Computed values

The (101) surface of Mn(N2H4)(SO4) (Pccn) was studied in DFT (r2SCAN), where its surface energy equals 0.44 J/m2.
Within DFT (r2SCAN), Co3H2 (P-31c) is found to have a compression modulus of 222 GPa.
The (110) face of Co9LaSi4 (I4/mcm) was studied in DFT (PBEsol), where its surface energy equals 2.29 J/m2.
xenotime-type ScAsO4 (spin polarisation off) was studied in r2SCAN+U, where its average volume per atom equals 11.5 A^3/atom.
The (100) surface of Ba(O2)3 (C2/c) was studied in DFT (r2SCAN), where its surface energy equals 0.18 J/m2.
Within DFT (r2SCAN), AlCoCr4B4 (Pmm2) is found to have a mass per unit volume of 6.19 g cm⁻³, an E_hull (compound itself excluded from the hull) of 50 meV atom⁻¹, a cohesive energy of 5.10 eV atom⁻¹ and a density of states at the Fermi level of 0.41 per eV per atom.
Within DFT (r2SCAN), FeCo2Ni (P-3m1) is found to have a heat of formation of -0.04 eV atom⁻¹.
Within DFT (r2SCAN), the (0001) face of SnNiTi (P63mc) (spin polarisation off) is found to have a surface energy of 1.63 J/m2.
YbYI5 (C2/m) was studied in r2SCAN+rVV10, where its computed E_gap equals 0.40 eV.
Sn5Mn8Ti7 (I-4m2) was studied in DFT (r2SCAN), where its average volume per atom equals 16.7 A^3/atom.
Within r2SCAN+rVV10, AuCuSe (Pbcm) is found to have a heat of formation of -0.10 eV atom⁻¹.
Within r2SCAN+rVV10, AlSnTaO6 (Pnc2) is found to have an average volume per atom of 10.6 A^3/atom.